First-principles data

| Compound | Space group | System | Functional | Length of the most stretched Si–O bond at 0% tensile strain [Å] | Length of the most stretched Si–O bond at 1% tensile strain [Å] | Length of the most stretched Si–O bond at 2.5% tensile strain [Å] |
|---|---|---|---|---|---|---|
| SiO2 | P4_2/mnm, #136 | rutile-type, tension parallel to [110] (other stress components fully relaxed) | DFT-r2SCAN | 1.813 | 1.835 | 1.870 |